| crystal | symmetry | method | constringence |
|---|---|---|---|
| C₂₂H₁₆N₂ | P-1, no. 2 | r2SCAN+rVV10 shifted to the HSE06 gap | 11 |
| C₁₆H₁₃Cl₂P | P-1, no. 2 | r2SCAN+rVV10 shifted to the HSE06 gap | 8.0 |
| C16H15ClN4O2 | P-1 | r2SCAN+rVV10 shifted to the HSE06 gap | 3.6 |
| C15H19NO | P-1 | r2SCAN+rVV10 shifted to the HSE06 gap | 14 |
| C12H8O4N2 | P-1 | r2SCAN+rVV10 shifted to the HSE06 gap | 13 |
| C₃₂H₃₀S₂ | P-1, no. 2 | r2SCAN+rVV10 shifted to the HSE06 gap | 5.1 |
| C₁₅H₁₇N₃O₃S | P-1, no. 2 | r2SCAN+rVV10 shifted to the HSE06 gap | 4.4 |
| C₆H₆Br₂ | P3₂21, no. 154 | r2SCAN+rVV10 shifted to the HSE06 gap | 6.6 |
| C₂₆H₂₄N₆O₄ | P-1, no. 2 | r2SCAN+rVV10 shifted to the HSE06 gap | 9.4 |
| C12H9BrN4O | P-1 | r2SCAN+rVV10 shifted to the HSE06 gap | 9.4 |
| CaBa₂F₈ | Cm, no. 8 | r2SCAN shifted to the HSE06 gap | 9.5 |
| C₁₆H₁₅N₃O₂S | P-1, no. 2 | r2SCAN+rVV10 shifted to the HSE06 gap | 5.5 |